Q: What does r2SCAN+SOC give for HfN$_3$TiZr (Imm2)?
A: The D(E) averaged from about 0.4 eV below to about 0.4 eV above E$_F$ is 0.395 states/eV per atom.

Task: estimate the PBE+D3(BJ) result for In$_3$Na$_2$Pb$_3$ (Pmmm).
Answer: D(E) averaged from about 0.4 eV below to about 0.4 eV above E$_F$ 0.497 states/eV per atom